harmonic transition-state theory on optB88-vdW//rev-vdW-DF2 predicts that Ru–F bond scission of RuF* to Ru* + F* over the Al termination of RuAl(100) (remark: the same calculation in rev-vdW-DF2 missed its lab check on barriers; an earlier saddle may be higher) has a log10 of the forward rate constant in s⁻¹ (200 °C) of 13.0, a log10 of the forward rate constant in s⁻¹ (300 °C) of 12.9, a log10 of the forward rate constant in s⁻¹ (400 °C) of 12.8 and a log10 of the backward rate constant in s⁻¹ (300 °C, per site at unit coverages) of 5.7.
r2SCAN predicts that a F–Si defect pair (F(O)–Si(Hf)) in ordered Hf0.5Zr0.5O2 (Pc, monoclinic) (polar orthorhombic phase, alternating Hf/Zr (001) layers, charge state +1, O site coordinated by 2 Hf (2.04–2.13 Å) and 1 Zr (2.17 Å)) has a Bader charge of Hf (one atom 3.2 Å from the defect's centre) of 2.68 e, a Bader charge of O (one atom 3.3 Å from the defect's centre) of -1.31 e, a Bader charge of Zr (one atom 3.3 Å from the defect's centre) of 2.69 e, a Bader charge of O (one atom 3.4 Å from the defect's centre) of -1.34 e, a Bader charge of Zr (one atom 3.6 Å from the defect's centre) of 2.66 e and a Bader charge of O (one atom 3.9 Å from the defect's centre) of -1.34 e.
scalar-relativistic r²SCAN predicts that an isolated pair of neutral Ni and W atoms (lowest electronic state found, positive if the W end is positive) has a dipole moment (1.4 Å apart) of 1.61 D, a dipole moment (1.5 Å apart) of 1.51 D, a dipole moment (1.6 Å apart) of 1.37 D, a dipole moment (1.8 Å apart) of 1.01 D and a dipole moment (2 Å apart) of 0.79 D.
r²SCAN+rVV10 gives the etch step (*N)2SnF2 + HCl(g) → (*N)SnClF2 + *NH (HCl breaking the Sn-N back bond; once the site has reacted with 1 HF; Sn in place of the reacting Si atom; the site also has a dative bond to *NH2) on β-phase Si3N4 (0001) surface functionalized with NH2 at 6.0 groups/nm² and NH at 6.0 groups/nm² (simulation cell of 1.50 nm²) (remark: not checked against measurements) a reaction energy (from the separated reactants to the product) of -0.29 eV.
transition-state theory on rev-vdW-DF2//r²SCAN+rVV10 predicts that the reaction SiCl4(g) → SiCl3* + Cl* (dissociative adsorption) at two bonded surface atoms (bare Si and bare Si) on otherwise hydrogen-covered silicon (110) surface (A = 1.25 nm² per surface cell) (remark: r2SCAN+rVV10 missed its lab check on barriers) has a log10 of the rate of crossing the barrier in s⁻¹ (from the gas at 1 Torr, per free site, 400 °C) of 0.7, a log10 of the rate of crossing the barrier in s⁻¹ (from the gas at 1 Torr, per free site, 600 °C) of 0.9, a log10 of the rate of crossing the barrier in s⁻¹ (from the gas at 1 Torr, per free site, 800 °C) of 1.1, a log10 of the rate of crossing the barrier in s⁻¹ (from the gas at 1 Torr, per free site, 1000 °C) of 1.2, a log10 of the rate constant of crossing the barrier in s⁻¹ (from the adsorbed state, 400 °C) of 9.1 and a log10 of the rate constant of crossing the barrier in s⁻¹ (from the adsorbed state, 600 °C) of 9.7.
HSE06 predicts that a substitutional S impurity at the Sb site in zinc-blende gallium antimonide (chemical potentials referenced to the elemental phases) (remark: an unsure finite-size correction; not converged with the cell's size; not checked against measurements) has a formation energy with Fermi level at valence band top (charge 0) of 0.47 eV.
RPBE + transition-state theory with a kT/h prefactor predicts that an O vacancy near the interface of amorphous HfO2 on amorphous InGaZn4O7 (2.9 Å into the amorphous InGaZn4O7 from interface 2, total charge 0, reaction: the O vacancy + H2 → 2 H on its cations) (remark: one path at one site in one model; the reactants have a lower arrangement; not checked against measurements) has a log10 of the zero-point-corrected forward rate per second (at 125 °C) of 9.3 and a log10 of the zero-point-corrected forward rate per second (at 400 °C) of 11.0.
PBE0-D3(BJ)//ωB97X-D3(BJ) gives the gas-phase dissociative ionization e⁻ + RuO2Cl2 → RuOCl2 + O⁺ + 2 e⁻ (remark: not checked against measurements; a ground state's spin is unsure) a thermochemical threshold energy at 0 K of 17.43 eV.
HSE06 gives a substitutional Tc impurity at the Ga site in β-gallium oxide (C2/m, monoclinic) (ground-state configuration in each charge state) (remark: the supercell may bias an open shell's anisotropy; not checked against measurements) a slope of the formation energy with tensile biaxial strain in the (001) plane (charge +2, Fermi level at the valence band top) of -39 meV/% and a slope of the formation energy with tensile strain under uniaxial stress along [100] (charge +2, Fermi level at the valence band top) of 15 meV/%.
transition-state theory on ωB97M(2)//PBE0-D3(BJ) predicts that the gas-phase reaction Hf(OtBu)4 + NH3 → Hf(NH2)(OtBu)3 + tBuOH (remark: not checked against measurements; the saddle lies below the separated products; the barrier from the reactants' complex may be much higher) has a log10 of the rate per molecule in s⁻¹ under 100 Pa of the co-reactant (200 °C) of -4.5, a log10 of the rate per molecule in s⁻¹ under 100 Pa of the co-reactant (300 °C) of -3.8 and a log10 of the rate per molecule in s⁻¹ under 100 Pa of the co-reactant (400 °C) of -3.3.
scalar-relativistic PBE0 predicts that an isolated neutral Kr–Ir atom pair (lowest state found, impact parameter b = 0, vs. Ecm) (remark: not checked against measurements; lacks spin-orbit coupling, which matters here) has a distance of closest approach (at 1 eV) of 2.154 Å, a distance of closest approach (at 3 eV) of 1.928 Å, a distance of closest approach (at 10 eV) of 1.690 Å, a distance of closest approach (at 30 eV) of 1.448 Å and a distance of closest approach (at 100 eV) of 1.178 Å.
ωB97M-V//ωB97X-D3(BJ) gives gaseous Pb(OH)3 (name: trihydroxolead) a change in the cation's energy on relaxing from the neutral's geometry of -0.99 eV and a change in the anion's energy on relaxing from the neutral's geometry of -0.69 eV.
PBE0-D3(BJ) on r²SCAN+rVV10 geometries predicts that the reaction Si-O + NH3 → Si-NH2 + H-O of one molecule with one Si-O bond in non-crystalline SiO2 (one bond chosen as representative, 1.63 Å long, coordination 4 O at the attacked Si and 2 Si at the leaving O, angle at that O 126°) (remark: the same calculation in r2SCAN+rVV10 missed its lab check on reaction energies; a learned potential made the glass) has a reaction energy (from the free gas and the empty glass, negative if favourable) of 1.11 eV.
r2SCAN gives Fe substituting for Mo at the (110) stacking fault in molybdenum disilicide (I4/mmm, tetragonal) (rigid-body shift (1/4)[1-11]) a magnetic moment of Fe (on the site nearest the fault plane) of 1.49 μB and a magnetic moment of Fe (far from the fault) of 1.82 μB.
PBEsol on r²SCAN+rVV10 geometries predicts that a shorted HfO2-based FeCAP (Pca21 phase, (001) orientation) with CoSi2(001) electrodes terminated by silicon (ferroelectric: 8 cation layers, single domain, electrodes: fluorite-type CoSi2 strained to the ferroelectric, interfaces: abrupt, polarization reference: cubic fluorite) (remark: not checked against measurements; the electrode is strained by up to 5.6%) has an out-of-plane electric field in the film (negative if it opposes the polarization) of -0.5 MV/cm.
transition-state theory on r²SCAN+rVV10 gives SiCl4 adsorbed on a-Si2N2O with NH2, OH and NH surface densities of 1.7, 3.4 and 3.4 nm⁻² (1.18 nm² slab cell, gas phase at 10 Pa) (remark: not checked against measurements; one patch of a glass that a learned potential made; the slab has a lower form) a log10 of the equilibrium fractional coverage by the intact molecule, ignoring reactions (250 °C) of -8.2.
rev-vdW-DF2 predicts that the step in which adsorbed CH3C(C)CH3 and adsorbed O react to give adsorbed CH3C(C)CH2 and adsorbed OH on Mo(110) (remark: this method missed its lab check) has an activation barrier from the separately adsorbed reactants of 1.24 eV.
r2SCAN gives an O atom (bonded to 1 In, 1 Ga and 1 Zn; 3.40 Å from the defect) at interstitial H (charge -1; as H on metal; nearest metals Zn at 1.7 Å, Ga at 1.8 Å, Ga at 3.0 Å, Zn at 3.3 Å and Ga at 3.3 Å) in amorphous InGaZnO4 (cooled at 3 K/ps) (remark: not checked against measurements; a learned potential made the glass; usually not the lowest form at this charge; includes a lasting rearrangement of the glass; without the cell's charged background, about 0.2 eV higher per unit of positive charge; with the core hole its sign may differ) an initial-state O 1s binding-energy shift (relative to its element's mean in the defect-free film) of 0.21 eV and an initial-state O 1s binding-energy shift (relative to the same atom without the defect) of 0.06 eV.
ωB97M-V//ωB97X-D3(BJ) predicts that the gas-phase dissociation NbMe2⁺ → NbMe⁺ + CH3 (remark: not checked against measurements) has a dissociation energy at 0 K of 2.78 eV.
harmonic transition-state theory on RPBE//rev-vdW-DF2 gives RuO(C6H6)(ads) → Ru(C6H6)(ads) + O(ads) on the Ru(0001) surface a log10 of the forward rate constant in s⁻¹ (200 °C) of 13.0, a log10 of the forward rate constant in s⁻¹ (300 °C) of 13.1, a log10 of the forward rate constant in s⁻¹ (400 °C) of 13.1 and a log10 of the backward rate constant in s⁻¹ (300 °C, per site at unit coverages) of 2.2.
HSE06 ΔSCF on r²SCAN+rVV10 geometries gives an O atom (bonded to C) of intact adsorbed CoCp(CO)2 on non-crystalline Al2O3 carrying 7.2 OH per nm² of surface (θ = 0.90 nm⁻²) (remark: not checked against measurements; one small patch, and a learned potential made the glass; the surface is metastable, as it has a lower form) a core-level O 1s binding-energy shift (relative to O bonded to C in gaseous CoCp(CO)2) of 0.11 eV.
ωB97X-D3(BJ) gives the gas-phase silylation Ti(N(CH3)2)3Cp + SiH4 → Ti(N(CH3)2)3(SiH3) + CpH a Ti-Si distance (new bond in the first product) of 2.58 Å, a Ti-Si Mayer bond order (new bond in the first product) of 0.87, a Hirshfeld charge on the Ti in the first product of 0.40 e, a H-C distance (new bond in the second product) of 1.11 Å and a H-C Mayer bond order (new bond in the second product) of 0.92.
r²SCAN + T-matrix and Boltzmann transport predicts that a substitutional Sb impurity at the Zn site in wurtzite zinc oxide (P63mc, hexagonal) (charge state +3, free-carrier scattering neglected, directionally averaged) (remark: this method missed its lab check on dopants that give free carriers; the defect's scattering is probably a little low; the change in the bonds probably reaches beyond the atoms calculated) has a lattice thermal conductivity at 300 K (1e17 defects/cm³) of 48.0 W/(m K), a lattice thermal conductivity at 300 K (1e18 defects/cm³) of 46.9 W/(m K), a lattice thermal conductivity at 300 K (1e19 defects/cm³) of 40.8 W/(m K), a lattice thermal conductivity at 300 K (1e20 defects/cm³) of 22.9 W/(m K) and a lattice thermal conductivity at 300 K (1e21 defects/cm³) of 8.00 W/(m K).
PBEsol predicts that Sm-substituted Pbca Hf0.5Zr0.5O2 (antipolar orthorhombic), Sm/(all cations) = 18.8%, compensating O vacancy site fraction = 4.69% (zero pressure, one Hf13Zr13Sm6O61 SQS) (remark: not checked against measurements; the antipolar phase is strongly distorted; 4f levels left out) has a calculated band gap (counting any defect levels) of 3.76 eV.